Computed values

With DFT (r2SCAN), we obtain for the Ge dangling bond backed by Si_2Ge, with added F, in the interface region of SiO<sub>2</sub> on a strain-relaxed Si<sub>0.5</sub>Ge<sub>0.5</sub>(001) substrate (0.5 Å into the Si0.5Ge0.5 from interface 2) (remark: one site in one model; shallow levels aren't counted; a lower structure may be missing) a stable charge state for E<sub>F</sub> from E<sub>V</sub> to E<sub>C</sub> in Si<sub>0.5</sub>Ge<sub>0.5</sub> of 0.00 e.